Relaxed structures from a DFT study of Co substituting for Ti at the coincidence interface of C54 TiSi2(001) with Ti-terminated TiN(111)

They can include metastable forms and reference structures, such as a clean host or a free molecule. Learned potentials proposed many of the starting structures, and made any amorphous part.

A slab (CoN57Si84Ti117, net moment 9.9 μB), relaxed in r2SCAN with the first 59 atoms held:
259
Lattice="11.873 4.1324 0 2.3153 12.3972 0 0 0 33.44" pbc="T T F"
N 5.993 2.881 12.629
N 10.833 10.036 12.637
N 9.554 12.662 12.638
N 11.152 15.067 12.637
N 1.489 0.721 12.671
N 3.136 3.07 12.661
N 10.489 5.062 12.72
N 7.623 5.269 12.656
N 4.684 5.479 12.679
N 1.853 5.725 12.714
N 12.097 7.457 12.729
N 9.222 7.666 12.7
N 6.315 7.886 12.724
N 3.45 8.088 12.681
N 7.937 10.29 12.687
N 5.061 10.464 12.736
N 2.166 10.709 12.698
N 12.441 12.46 12.67
N 6.671 12.865 12.661
Ti 6.109 4.567 13.722
Ti 10.93 11.698 13.731
Ti 4.564 2.109 13.843
Ti 7.717 6.919 13.849
Ti 9.324 9.356 13.83
Ti 5.141 12.143 13.834
Ti 1.655 2.391 13.873
Ti 8.968 4.285 13.901
Ti 3.227 4.673 13.916
Ti 4.81 7.104 13.888
Ti 1.941 7.447 13.91
Ti 12.232 9.164 13.885
Ti 3.497 9.743 13.884
Ti 8.077 11.992 13.892
Ti 2.341 12.381 13.874
Ti 12.467 14.15 13.855
Ti 9.672 14.332 13.866
Ti 10.572 6.721 13.986
Ti 6.492 9.552 13.988
Si 6.182 6.657 16.047
Si 10.833 9.557 16.049
Si 13.532 13.508 16.039
Si 8.488 13.602 16.032
Si 1.203 1.204 16.094
Si 3.486 2.709 16.054
Si 8.522 5.519 16.061
Si 8.543 10.79 16.062
Si 3.856 11.013 16.078
Si 10.798 15.091 16.07
Ti 6.071 3.892 16.218
Si 3.765 5.577 16.19
Si 1.316 6.602 16.196
Ti 10.915 12.4 16.217
Ti 1.279 3.96 16.28
Ti 10.782 3.991 16.3
Ti 3.899 8.213 16.301
Ti 8.494 8.15 16.286
Ti 6.212 12.269 16.264
Si 6.184 9.599 16.443
Si 10.831 6.714 16.457
Ti 4.488 2.155 6.504
Ti 1.608 2.373 6.51
Ti 8.99 4.333 6.507
Ti 6.106 4.551 6.503
Ti 3.222 4.767 6.507
Ti 10.603 6.722 6.513
Ti 7.722 6.941 6.51
Ti 4.84 7.161 6.512
Ti 1.958 7.377 6.51
Ti 12.215 9.114 6.511
Ti 9.335 9.328 6.511
Ti 6.455 9.549 6.514
Ti 3.575 9.77 6.515
Ti 10.95 11.723 6.502
Ti 8.069 11.939 6.505
Ti 5.189 12.158 6.512
Ti 2.312 12.38 6.511
Ti 12.569 14.12 6.505
Ti 9.687 14.336 6.499
N 2.988 1.429 7.669
N 7.487 3.607 7.662
N 4.602 3.824 7.663
N 1.723 4.041 7.671
N 11.983 5.781 7.675
N 9.105 5.998 7.674
N 6.219 6.217 7.67
N 3.337 6.436 7.67
N 10.717 8.386 7.674
N 7.835 8.604 7.674
N 4.955 8.823 7.676
N 2.077 9.044 7.672
N 12.332 10.782 7.669
N 9.449 10.995 7.667
N 6.569 11.213 7.671
N 3.691 11.435 7.677
N 11.066 13.393 7.661
N 8.183 13.608 7.662
N 12.685 15.787 7.67
Ti 1.488 0.704 8.904
Ti 5.984 2.88 8.884
Ti 3.102 3.097 8.897
Ti 10.485 5.057 8.91
Ti 7.602 5.276 8.893
Ti 4.717 5.49 8.892
Ti 1.841 5.707 8.904
Ti 12.099 7.447 8.909
Ti 9.216 7.665 8.908
Ti 6.334 7.882 8.91
Ti 3.455 8.1 8.91
Ti 10.832 10.054 8.895
Ti 7.947 10.27 8.903
Ti 5.069 10.488 8.909
Ti 2.19 10.711 8.903
Ti 12.447 12.45 8.89
Ti 9.565 12.665 8.885
Ti 6.682 12.879 8.895
Ti 11.183 15.062 8.893
N 4.486 2.151 10.164
N 1.604 2.374 10.188
N 8.989 4.336 10.173
N 6.1 4.553 10.16
N 3.214 4.766 10.177
N 10.604 6.72 10.19
N 7.723 6.94 10.186
N 4.831 7.161 10.185
N 1.955 7.378 10.178
N 12.216 9.111 10.184
N 9.331 9.321 10.183
N 6.448 9.542 10.194
N 3.57 9.765 10.191
N 10.947 11.72 10.165
N 8.058 11.936 10.171
N 5.184 12.153 10.183
N 12.565 14.125 10.172
N 9.678 14.332 10.156
N 14.18 16.515 10.19
Ti 7.493 3.609 11.425
Ti 4.593 3.826 11.432
Ti 6.208 6.224 11.443
Ti 12.336 10.777 11.444
Ti 9.438 10.984 11.431
Ti 11.062 13.396 11.428
Ti 8.186 13.605 11.437
Ti 2.983 1.428 11.451
Ti 1.724 4.044 11.482
Ti 11.985 5.788 11.489
Ti 9.107 5.997 11.475
Ti 3.337 6.426 11.472
Ti 10.722 8.378 11.472
Ti 7.82 8.6 11.484
Ti 4.952 8.828 11.498
Ti 2.056 9.044 11.457
Ti 6.563 11.204 11.478
Ti 3.681 11.435 11.461
Ti 12.684 15.79 11.474
Ti 4.932 1.944 18.236
Ti 12.069 14.34 18.229
Si 7.371 3.343 18.285
Si 2.593 3.353 18.349
Si 4.873 4.691 18.311
Ti 7.313 6.076 18.306
Si 2.536 8.799 18.345
Ti 9.694 10.209 18.304
Si 2.579 11.587 18.336
Si 12.118 11.599 18.313
Si 9.617 12.945 18.283
Si 4.852 12.964 18.316
Si 9.638 4.718 18.378
Ti 2.557 6.073 18.399
Ti 12.089 6.053 18.432
Si 4.994 7.464 18.406
Si 9.683 7.473 18.424
Si 7.319 8.821 18.418
Si 12.008 8.812 18.403
Ti 4.904 10.236 18.412
Si 7.36 11.565 18.361
Si 4.984 3.325 20.441
Si 7.269 4.666 20.438
Si 9.731 11.621 20.442
Si 7.233 12.963 20.443
Si 12.004 12.967 20.438
Ti 9.649 14.343 20.431
Si 12.076 15.71 20.439
Si 0.173 0.513 20.529
Ti 2.568 1.945 20.506
Si 2.527 4.676 20.524
Ti 4.928 6.056 20.499
Ti 9.703 6.064 20.513
Si 7.328 7.442 20.48
Si 2.584 7.477 20.508
Si 12.111 7.476 20.526
Si 4.879 8.816 20.512
Si 9.671 8.844 20.491
Ti 2.552 10.201 20.506
Ti 7.295 10.223 20.516
Ti 12.078 10.226 20.504
Si 4.959 11.634 20.527
Si 6.109 2.609 22.581
Ti 3.779 4.006 22.622
Ti 8.51 3.999 22.552
Si 6.164 5.377 22.6
Si 10.94 5.404 22.634
Si 3.717 6.811 22.633
Si 8.47 6.757 22.572
Ti 10.87 8.136 22.621
Ti 6.131 8.168 22.59
Si 8.525 9.537 22.582
Si 10.829 10.885 22.587
Ti 8.483 12.269 22.573
Ti 13.206 12.279 22.616
Si 6.113 13.614 22.623
Si 10.878 13.694 22.558
Si 13.185 15.034 22.622
Si 1.371 2.626 22.702
Si 1.422 5.389 22.686
Si 3.766 9.525 22.69
Si 6.051 10.883 22.665
Ti 3.718 12.26 22.659
Si 8.594 5.384 24.637
Si 6.202 6.8 24.619
Si 3.837 2.57 24.708
Si 3.713 5.46 24.707
Ti 8.545 8.154 24.672
Si 10.916 9.535 24.739
Si 8.45 10.861 24.721
Ti 10.871 12.283 24.688
Si 8.554 13.618 24.665
Si 13.226 13.695 24.74
Si 10.751 15.085 24.734
Si 1.315 1.21 24.766
Ti 6.04 4.022 24.782
Ti 10.887 4.013 24.794
Si 1.29 6.8 24.789
Si 10.844 6.79 24.785
Si 6.184 9.486 24.818
Ti 3.76 8.124 24.903
Si 3.714 10.882 24.856
Ti 6.101 12.292 24.861
Ti 1.484 3.988 24.957
Co 7.422 6.086 26.368
Si 5.165 6.106 26.623
Si 2.611 1.706 26.685
Ti 5.319 1.943 26.81
Si 3.761 3.979 26.836
Ti 11.855 14.403 26.842
Si 7.38 3.729 26.932
Si 9.503 4.796 26.882
Ti 11.893 5.965 26.914
Ti 2.531 6.216 26.917
Si 9.507 7.288 26.894
Si 7.204 8.416 26.896
Si 11.924 8.925 26.881
Si 2.284 9.044 26.917
Ti 9.583 10.007 26.854
Ti 5.047 10.232 26.932
Si 7.513 11.593 26.858
Si 11.943 11.576 26.942
Si 2.68 11.594 26.96
Si 9.757 12.659 27
Si 4.218 8.033 27.722

A slab (N57Si84Ti118, net moment 9.9 μB), relaxed in r2SCAN with the first 59 atoms held:
259
Lattice="11.873 4.1324 0 2.3153 12.3972 0 0 0 33.44" pbc="T T F"
N 5.993 2.881 12.629
N 10.833 10.036 12.637
N 9.554 12.662 12.638
N 11.152 15.067 12.637
N 1.489 0.721 12.671
N 3.136 3.07 12.661
N 10.489 5.062 12.72
N 7.623 5.269 12.656
N 4.684 5.479 12.679
N 1.853 5.725 12.714
N 12.097 7.457 12.729
N 9.222 7.666 12.7
N 6.315 7.886 12.724
N 3.45 8.088 12.681
N 7.937 10.29 12.687
N 5.061 10.464 12.736
N 2.166 10.709 12.698
N 12.441 12.46 12.67
N 6.671 12.865 12.661
Ti 6.109 4.567 13.722
Ti 10.93 11.698 13.731
Ti 4.564 2.109 13.843
Ti 7.717 6.919 13.849
Ti 9.324 9.356 13.83
Ti 5.141 12.143 13.834
Ti 1.655 2.391 13.873
Ti 8.968 4.285 13.901
Ti 3.227 4.673 13.916
Ti 4.81 7.104 13.888
Ti 1.941 7.447 13.91
Ti 12.232 9.164 13.885
Ti 3.497 9.743 13.884
Ti 8.077 11.992 13.892
Ti 2.341 12.381 13.874
Ti 12.467 14.15 13.855
Ti 9.672 14.332 13.866
Ti 10.572 6.721 13.986
Ti 6.492 9.552 13.988
Si 6.182 6.657 16.047
Si 10.833 9.557 16.049
Si 13.532 13.508 16.039
Si 8.488 13.602 16.032
Si 1.203 1.204 16.094
Si 3.486 2.709 16.054
Si 8.522 5.519 16.061
Si 8.543 10.79 16.062
Si 3.856 11.013 16.078
Si 10.798 15.091 16.07
Ti 6.071 3.892 16.218
Si 3.765 5.577 16.19
Si 1.316 6.602 16.196
Ti 10.915 12.4 16.217
Ti 1.279 3.96 16.28
Ti 10.782 3.991 16.3
Ti 3.899 8.213 16.301
Ti 8.494 8.15 16.286
Ti 6.212 12.269 16.264
Si 6.184 9.599 16.443
Si 10.831 6.714 16.457
Ti 4.488 2.155 6.504
Ti 1.609 2.373 6.51
Ti 8.991 4.333 6.506
Ti 6.106 4.551 6.503
Ti 3.222 4.768 6.507
Ti 10.603 6.722 6.513
Ti 7.723 6.941 6.51
Ti 4.841 7.161 6.512
Ti 1.958 7.377 6.51
Ti 12.215 9.114 6.511
Ti 9.335 9.329 6.511
Ti 6.455 9.549 6.514
Ti 3.575 9.771 6.515
Ti 10.951 11.723 6.502
Ti 8.07 11.939 6.505
Ti 5.189 12.158 6.512
Ti 2.312 12.38 6.511
Ti 12.569 14.12 6.505
Ti 9.687 14.336 6.498
N 2.989 1.43 7.669
N 7.487 3.607 7.662
N 4.603 3.824 7.662
N 1.723 4.042 7.671
N 11.984 5.781 7.675
N 9.105 5.998 7.674
N 6.22 6.217 7.67
N 3.338 6.436 7.67
N 10.717 8.387 7.674
N 7.836 8.604 7.674
N 4.955 8.824 7.676
N 2.077 9.044 7.672
N 12.332 10.782 7.669
N 9.449 10.995 7.666
N 6.569 11.213 7.671
N 3.692 11.435 7.677
N 11.066 13.393 7.661
N 8.183 13.608 7.662
N 12.686 15.788 7.67
Ti 1.488 0.704 8.904
Ti 5.985 2.88 8.884
Ti 3.102 3.097 8.897
Ti 10.485 5.057 8.91
Ti 7.602 5.276 8.893
Ti 4.717 5.491 8.892
Ti 1.841 5.707 8.904
Ti 12.099 7.447 8.909
Ti 9.217 7.665 8.908
Ti 6.334 7.882 8.91
Ti 3.455 8.1 8.91
Ti 10.833 10.054 8.895
Ti 7.947 10.27 8.903
Ti 5.069 10.488 8.909
Ti 2.19 10.711 8.903
Ti 12.447 12.45 8.89
Ti 9.565 12.665 8.885
Ti 6.682 12.879 8.895
Ti 11.184 15.062 8.893
N 4.486 2.151 10.164
N 1.604 2.374 10.187
N 8.989 4.336 10.173
N 6.1 4.553 10.16
N 3.214 4.766 10.177
N 10.604 6.72 10.19
N 7.723 6.94 10.186
N 4.831 7.161 10.185
N 1.955 7.378 10.178
N 12.216 9.111 10.184
N 9.331 9.321 10.183
N 6.448 9.542 10.194
N 3.571 9.765 10.191
N 10.947 11.72 10.165
N 8.059 11.936 10.171
N 5.184 12.153 10.183
N 12.565 14.125 10.172
N 9.678 14.332 10.156
N 14.18 16.515 10.19
Ti 7.493 3.609 11.425
Ti 4.593 3.826 11.432
Ti 6.208 6.224 11.443
Ti 12.336 10.777 11.444
Ti 9.438 10.984 11.431
Ti 11.062 13.397 11.428
Ti 8.186 13.605 11.437
Ti 2.983 1.428 11.451
Ti 1.724 4.044 11.482
Ti 11.985 5.788 11.489
Ti 9.107 5.997 11.475
Ti 3.337 6.426 11.472
Ti 10.722 8.378 11.472
Ti 7.82 8.6 11.484
Ti 4.952 8.828 11.498
Ti 2.057 9.044 11.457
Ti 6.563 11.204 11.478
Ti 3.681 11.436 11.461
Ti 12.684 15.79 11.474
Ti 4.932 1.944 18.24
Ti 12.067 14.341 18.226
Si 2.594 3.354 18.343
Si 7.37 3.35 18.291
Si 4.872 4.692 18.316
Ti 7.313 6.077 18.318
Si 2.535 8.793 18.339
Ti 9.691 10.207 18.305
Si 2.576 11.584 18.326
Si 12.115 11.596 18.306
Si 9.618 12.947 18.282
Si 4.856 12.962 18.311
Si 9.638 4.725 18.374
Ti 2.556 6.071 18.395
Ti 12.092 6.055 18.424
Si 4.995 7.457 18.414
Si 9.686 7.475 18.425
Si 7.312 8.815 18.427
Si 12.005 8.813 18.394
Ti 4.9 10.227 18.413
Si 7.355 11.558 18.364
Si 4.989 3.328 20.449
Si 9.721 11.619 20.441
Si 7.234 12.96 20.442
Si 12.004 12.967 20.419
Ti 9.639 14.343 20.433
Si 12.059 15.717 20.429
Si 0.17 0.516 20.505
Ti 2.567 1.944 20.492
Si 2.533 4.674 20.515
Si 7.258 4.666 20.465
Ti 4.936 6.054 20.516
Ti 9.685 6.071 20.514
Si 7.336 7.444 20.516
Si 2.596 7.47 20.499
Si 12.103 7.478 20.514
Si 4.894 8.807 20.522
Si 9.659 8.844 20.499
Ti 2.558 10.197 20.486
Ti 7.301 10.218 20.53
Ti 12.075 10.226 20.492
Si 4.961 11.628 20.514
Si 10.869 13.675 22.533
Si 6.106 2.62 22.611
Ti 3.774 4.006 22.619
Ti 8.526 4.016 22.576
Si 10.931 5.407 22.587
Si 8.472 6.747 22.63
Si 3.721 6.809 22.635
Ti 10.877 8.136 22.617
Ti 6.119 8.153 22.633
Si 8.515 9.505 22.627
Si 10.814 10.868 22.561
Ti 3.703 12.262 22.626
Ti 8.474 12.27 22.574
Ti 13.207 12.268 22.587
Si 6.117 13.624 22.605
Si 13.182 15.016 22.565
Si 1.379 2.635 22.675
Si 1.421 5.389 22.662
Si 6.165 5.386 22.656
Si 3.765 9.528 22.683
Si 6.048 10.895 22.656
Ti 10.859 12.271 24.649
Si 1.312 1.211 24.723
Si 3.836 2.576 24.689
Ti 10.883 3.994 24.69
Si 8.565 5.33 24.733
Si 3.699 5.452 24.698
Si 6.252 6.796 24.706
Si 10.909 6.753 24.729
Si 10.927 9.524 24.73
Si 8.45 10.882 24.714
Si 8.547 13.613 24.708
Si 13.236 13.678 24.689
Si 10.771 15.02 24.694
Si 1.297 6.798 24.763
Ti 8.507 8.15 24.8
Si 6.109 9.551 24.812
Si 3.644 10.909 24.821
Ti 6.083 12.301 24.831
Ti 1.492 3.999 24.917
Ti 6.062 4.013 24.869
Ti 3.749 8.127 24.895
Si 2.582 1.732 26.641
Si 5.079 6.152 26.641
Ti 5.143 1.845 26.839
Si 7.49 3.404 26.845
Si 3.756 3.997 26.835
Si 9.923 7.494 26.825
Ti 9.649 10.129 26.832
Si 7.421 11.446 26.836
Si 9.68 12.768 26.843
Ti 11.905 14.278 26.815
Si 9.709 4.512 26.89
Ti 11.955 5.95 26.888
Ti 2.497 6.23 26.907
Ti 7.597 6.2 26.852
Si 7.053 8.859 26.945
Si 11.953 8.932 26.883
Si 2.273 8.993 26.874
Ti 4.877 10.359 26.909
Si 11.929 11.616 26.881
Si 2.383 11.583 26.978
Si 4.202 8.095 27.734
